DFT results

Task: estimate the r2SCAN result for an In atom (bonded to 5 O at 2.06 to 2.29 Å) in low-density amorphous structure of InGaZnO4 at 5.53 grams per cubic centimetre (pristine structure from quench run 6) (remark: such values missed their lab check, which had only other elements; a learned potential made the glass).
Answer: quadrupole coupling C_Q of ¹¹⁵In 221 MHz and field-gradient asymmetry η 0.79

Task: estimate the r²SCAN+rVV10 result for the reaction O-H* + PH2(tBu) → O-PH(tBu)* + H2 (PH2(tBu) = (tert-butyl)phosphine) on a-SiO2 with a surface OH coverage of 4.1 per nm² (1.45 nm² periodic slab model) (remark: one patch of a glass that a learned potential made; the slab has a lower form).
Answer: H-H distance at the transition state (a bond that the reaction forms) 1.06 Å, P-O distance at the transition state (a bond that the reaction forms) 2.00 Å, O-H distance at the transition state (a bond that the reaction breaks) 1.17 Å, P-H distance at the transition state (a bond that the reaction breaks) 1.74 Å and lower bound on the transition state's imaginary frequency 1417 cm-1